r2SCAN run on non-crystalline In–Ga–Zn oxide with [In]:[Ga]:[Zn] = 3:1:2, In atom (neighbours O at 2.08, 2.10, 2.13, 2.16, 2.21 and 2.47 Å; nearest metal In at 3.12 Å; 5.01 Å from the defect) at an O vacancy (charge +1; the missing O was bonded to 2 In, 1 Ga and 1 Zn; nearest metals In at 1.7 Å, In at 1.9 Å, Ga at 2.2 Å, Zn at 3.0 Å and Ga at 3.4 Å) (remark: a learned potential made the glass; it may ionize in a larger cell; this form is never the stable one in HSE06) finished: s-like net spin within the atom's PAW radius = 0.002 electrons, n_p↑ − n_p↓ within the atomic PAW sphere = 0.001 electrons, d-orbital spin population in the atom's PAW sphere = 0.001 electrons
HSE06 at r²SCAN's lattice run on diamond cubic silicon, F interstitial defect complexed with an O interstitial defect, charge -1, Cs symmetry, local vibrational mode: the 2nd highest of 2 finished: harmonic wavenumber for a supercell of 64 lattice sites with single-k-point sampling = 678 cm⁻¹
RPBE on rescaled r²SCAN geometries run on nickel monoaluminide (Pm3̄m), S interstitial defect, under 1 bar of S2, if no compound forms (remark: not checked against measurements) finished: log₁₀ solubility of S (S/host atomic ratio) at 100 °C = -50.0, log₁₀ solubility of S (S/host atomic ratio) at 400 °C = -29.5, log₁₀ solubility of S (S/host atomic ratio) at 800 °C = -20.0
RPBE + transition-state theory with r²SCAN vibrations run on Al adatom on the Al termination of C2/m-CuAl(111̄), top atoms shifted to the lowest form found in the cut's own cell, cell with β = 125° (remark: the same calculation in r2SCAN missed its lab check on pure metals' adatoms; a lower path may exist; another, rearranged cut of this plane is lower; this form of the face wouldn't be stable in equilibrium) finished: log₁₀(D_⊥ / cm² s⁻¹) of the defect at 300 °C, perpendicular to [11̄0] = -8.4
HSE06 ΔSCF on r²SCAN+rVV10 geometries run on bare α-Al2O3(0001), F atom (in F4Mo; bonded to Mo, and to Al of the surface) of reacted MoF6 (split into F4Mo (on Al and O) and 2 × F (on Al)), coverage 0.73 per nm² (remark: not checked against measurements; other products may be lower) finished: F 1s binding energy shift relative to F bonded to Mo in gas-phase MoF₆ = -2.13 eV
r²SCAN ΔSCF on r²SCAN+rVV10 geometries run on bare Ru(0001), surface Ru atom (bonded to 9 Ru, and to N of the adsorbate; level with the adsorbate-free surface's top heavy atom; one of 2 alike) beside the adsorbed product of the step SiMe3* → SiMe2* + Me* (earlier: SiMe3(NMe2) dissociates at its bond to NMe2), coverage 0.99 per nm² (remark: its lab check passed, but had no case like this; the product may have lower forms) finished: Ru 3d5/2 core-level binding energy relative to E_F (calibrated against one experimental peak) = 279.79 eV, Ru 3d5/2 binding energy shift relative to the substrate peak = -0.20 eV, Ru 3d5/2 initial-state shift vs. the substrate line = -0.17 eV, final-state component of the Ru 3d5/2 CLS (referenced to the substrate line) = -0.03 eV
rev-vdW-DF2 run on bare α-quartz SiO2(0001), closed by siloxane bridges, band of the Si-O stretch of O bonded to Hf and Si (mixed with the motion of the slab's own bonds; one mode per cell) at the reacting site after the step HfCl4 → HfCl3* + Cl*, 1.4 nm² cell (remark: such values missed their lab check in r2SCAN+rVV10; the product may have lower forms) finished: harmonic vibrational wavenumber ν̃ = 983 cm⁻¹
r²SCAN+rVV10 run on O-covered Ir(111) (0.25 ML, fcc sites, 2×2), Mo atom (in C5MoO5; bonded to 3 C and 2 O, and to 3 Ir of the surface) of reacted Mo(CO)6 (split into C5MoO5 (on Ir and O) and CO (on Ir)), coverage 0.98 per nm² (remark: other products may be lower) finished: minimum bond distance r_min(Mo–C) = 2.00 angstrom, maximum bond distance r_max(Mo–C) = 2.08 angstrom, minimum bond distance r_min(Mo–O) = 2.11 angstrom, maximum bond distance r_max(Mo–O) = 2.24 angstrom, shortest Mo–Ir bond length to the surface = 2.72 angstrom, largest Mo(adsorbate)–Ir(surface) bond distance = 2.84 angstrom
scalar-relativistic r²SCAN run on pair of neutral Y and Te atoms in vacuum, lowest electronic state found, spin-unrestricted finished: ⟨S²⟩ at 0.8 Å = 0.75, ⟨S²⟩ at 0.9 Å = 0.75, ⟨S²⟩ at 1 Å = 0.75, ⟨S²⟩ at 1.1 Å = 0.75, ⟨S²⟩ at 1.2 Å = 3.76, ⟨S²⟩ at 1.3 Å = 3.76
r²SCAN+rVV10 run on substitutional titanium on the inner sulfur sublattice of a free-standing TiS₃ monolayer (remark: depends on the cell's size; the same atoms are lower as another defect; not checked against measurements) finished: formation energy when neutral (from hcp Ti and α-S) = 1.63 eV, E_form of the neutral defect, Ti-rich = 0.14 eV, E_form of the neutral defect, S-rich = 6.10 eV
scalar-relativistic MP2 run on pair of neutral Li and Br atoms in vacuum, lowest electronic state found, relative to the separate atoms (remark: not checked against measurements) finished: interaction energy at a separation of 1.6 Å = -1.667 eV, interaction energy at a separation of 1.8 Å = -3.553 eV
LDA run on 5-layer stack of BN in Ab Bc Ca Ac Cb stacking, sites lettered from the bottom, anions in capitals (remark: not checked against measurements) finished: valence-band maximum (VBM) vs. vacuum above the slab = -5.687 eV, conduction band edge with respect to the vacuum level above the slab = -1.861 eV
HSE06 on r²SCAN geometries run on amorphous InGaZnO₄ quenched at 3 K/ps, O atom (bonded to 2 In, 1 Ga and 1 Zn; 3.84 Å from the defect) at an O vacancy (charge +2; the missing O was bonded to 2 In and 2 Ga; nearest metals Ga at 2.0 Å, Ga at 2.3 Å, In at 2.5 Å, In at 2.5 Å and Ga at 3.0 Å) (remark: such values missed their lab check; a learned potential made the glass) finished: nuclear quadrupole coupling constant C_Q of ¹⁷O = 2.60 MHz
r2SCAN run on amorphous In-Ga-Zn oxide (In:Ga:Zn = 1:1:2), Zn atom (bonded to 3 O and 1 H; to 4 O without the defect; 1.82 Å from the defect) at an O vacancy holding one H (charge +1; as H on metal; the missing O was bonded to 1 In, 1 Ga and 2 Zn; nearest metals In at 2.0 Å, Zn at 2.3 Å, Zn at 2.4 Å, Ga at 2.7 Å and Zn at 3.5 Å) (remark: such values missed their lab check; a learned potential made the glass; includes a lasting rearrangement of the glass) finished: zinc-67 quadrupolar coupling C_Q = -29.7 MHz, η_Q = 0.32
r²SCAN+rVV10//rev-vdW-DF2 run on SiFI₃ adsorbate on Si-terminated RhSi(011) with the MnP structure (lattice axes b < a < c) (remark: the same calculation in rev-vdW-DF2 missed its lab check on binding energies; some starts fell apart, so it may be short-lived) finished: harmonic Gibbs free energy of adsorption at 10 Pa and 200 °C = 0.42 eV, harmonic Gibbs free energy of adsorption at 10 Pa and 300 °C = 0.68 eV, harmonic Gibbs free energy of adsorption at 10 Pa and 400 °C = 0.94 eV
r²SCAN with spin–orbit coupling run on B2 Re1 Ti2 (P4/mbm), r2SCAN structure finished: mean Fermi velocity v_F = 5.64 ×10⁵ m/s
ωB97M-V/C-PCM//B3LYP-D4 run on aqueous-phase reaction of Ge(OH)₃-OH with HF and H₃O⁺ that breaks the Ge–O bond, 3 further explicit waters, etchant at 1 mol/L, its parts already together, associative path (remark: this method missed its lab check) finished: Gibbs free energy change from the separated reactants to the product complex at 25 °C = 12.0 kJ mol⁻¹
r²SCAN with HSE06 band edges run on magnesia (Fm3̄m), P interstitial defect (remark: a lower state may be missing; an unsure finite-size correction; the host's gap may be too narrow) finished: transition level ε(+5/+3) measured from the VBM = 1.21 eV, transition level ε(+5/+3) measured down from the CBM = 5.32 eV
HSE06 on r²SCAN+rVV10 geometries run on single SnSe sheet adopting the SnS crystal structure, at +4% biaxial strain, in a form with no polar shift, on the polar form's lattice (remark: not checked against measurements) finished: energy difference ΔE relative to the polar phase = 180.12 meV per 4-atom cell
r²SCAN+rVV10 on rescaled rev-vdW-DF2 geometries run on O in place of one Pd atom 2.3 Å below the Pd(111) surface, O relaxes off the site (remark: the same calculation in rev-vdW-DF2 missed its lab check on pure metals) finished: ΔE for host + H₂O(g) → host with O replacing one Pd + H₂(g) + Pd(s) = 3.13 eV, energy change on moving the impurity to this site from an equivalent site 4.5 Å below the surface = -0.20 eV
ωB97M-V//ωB97X-D3(BJ) run on gas-phase dissociation B(tBu)Cl2⁺ → BCl2⁺ + tBu (remark: not checked against measurements) finished: dissociation energy D_0 = 1.76 eV
ωB97X-D3(BJ) run on gaseous SrF⁻, singlet, anion of: strontium monofluoride finished: charge on the Sr atom from Hirshfeld population analysis (HPA) = -0.46 e, charge on the F atom from Hirshfeld population analysis (HPA) = -0.54 e
transition-state theory on RPBE//r²SCAN+rVV10 run on adsorbate-free Ge(100)-p(2×2), buckled dimers, etch step (*Ge)2(*GeF)GeF → (*Ge)2GeF2 + *Ge (F moving from its neighbour; once the site has reacted with 1 F2), 1.28 nm² cell (remark: r2SCAN+rVV10 missed its lab check on barriers) finished: log10[k(25 °C)/s⁻¹] for crossing the barrier = -9.5, log10[k(250 °C)/s⁻¹] for crossing the barrier = 0.1, log10[k(600 °C)/s⁻¹] for crossing the barrier = 5.2
scalar-relativistic r²SCAN run on an isolated pair of neutral N and La atoms, lowest electronic state found, the interaction energy over the bare nuclei's repulsion (remark: not checked against measurements) finished: Coulomb screening function at an internuclear distance of 0.5 Å = 0.0675, Coulomb screening function at an internuclear distance of 0.6 Å = 0.0460, Coulomb screening function at an internuclear distance of 0.7 Å = 0.0325
HSE06 on r²SCAN+rVV10 geometries run on 3-layer stack of MoSi2N4 in AbBcBbA BcCaCcB CbBaBbC stacking, sites lettered from the bottom, anions in capitals (remark: not checked against measurements) finished: change in average atomic-site electrostatic potential from layer 1 to layer 2 (numbered from the bottom up) = 129.1 mV, change in average atomic-site electrostatic potential from layer 2 to layer 3 (numbered from the bottom up) = -2.1 mV
ωB97M-V//ωB97X-D3(BJ) run on gas-phase dissociation GaCl(NEt2)⁺ → Ga(NEt2)⁺ + Cl (remark: not checked against measurements; the ion is at best metastable) finished: dissociation energy D_0 = 2.95 eV
r²SCAN with spin–orbit coupling run on La3 Sn5 (Cmcm), r2SCAN structure, axes b < a < c finished: mean Fermi velocity v_F = 3.14 ×10⁵ m/s
harmonic transition-state theory on rev-vdW-DF2 run on the reaction H2O* + O* → 2 OH* on Mo(321) (remark: this method missed its lab check on barriers; no saddle, as the path falls straight to the products) finished: log₁₀(k_1/s⁻¹), forward step, per site with θ = 1 for each adsorbed reactant, T = 200 °C = 12.7, log₁₀(k_1/s⁻¹), forward step, per site with θ = 1 for each adsorbed reactant, T = 300 °C = 12.5, log₁₀(k_1/s⁻¹), forward step, per site with θ = 1 for each adsorbed reactant, T = 400 °C = 12.3, log10 of the reverse rate constant in s⁻¹ at 300 °C, per site at unit coverages = 4.7
transition-state theory on r²SCAN+rVV10 run on bare amorphous HfO₂ surface, MoCl5 adsorbed on a full inhibitor layer of (dimethylamino)trimethylsilane (bound by SiMe3(NMe2) → SiC3H9* + C2H6N*; 0.8 per nm²), 1.19 nm² cell (remark: not checked against measurements; one patch of a glass that a learned potential made; with estimated vibrations) finished: Arrhenius activation energy of molecular desorption at 400 °C = 2.97 eV, log₁₀ of the Arrhenius prefactor for desorption of the intact molecule, in s⁻¹, at 400 °C = 16.8, common logarithm of k_des in s⁻¹ for the molecularly adsorbed species leaving intact at 250 °C = -11.9, common logarithm of k_des in s⁻¹ for the molecularly adsorbed species leaving intact at 400 °C = -5.4, common logarithm of k_des in s⁻¹ for the molecularly adsorbed species leaving intact at 550 °C = -1.4
r²SCAN+rVV10 run on a-TiO₂ with an OH site density of 4.1 sites/nm², reaction Ru(PhEt)(Et-chd) → Ru(PhEt)* + Et-chd (Ru(PhEt)(Et-chd) = (1-ethyl-1,4-cyclohexadiene)(ethylbenzene)ruthenium), 1.46 nm² cell (remark: this method missed its lab check on barriers; a higher saddle may lie on the way; a lower path may exist; crowded by its periodic images; its electronic state is in doubt; may be too low, as electrons probably enter the slab's coarsely sampled conduction band; one patch of a glass that a learned potential made) finished: E_a from the adsorbed state = 1.24 eV
ωB97M-V//ωB97X-D3(BJ) run on YH(OH)⁺ formation from gas-phase YH₂(OH) (e⁻ + YH₂(OH) → YH(OH)⁺ + H + 2e⁻) (remark: not checked against measurements) finished: thermodynamic threshold energy at 0 K = 8.90 eV
TASK run on interstitial H near the interface of pseudomorphic Si₀.₅Ge₀.₅ on Si(001), 6.8 Å into the Si from interface 1, bonded to 2 Si at charge +1, bonded to 1 Si at charge -1 (remark: one site in one model; shallow levels aren't counted) finished: charge state with minimum formation energy at the Si₀.₅Ge₀.₅ VBM = 1 e, q(E_F = E_CBM), Si₀.₅Ge₀.₅ = -1 e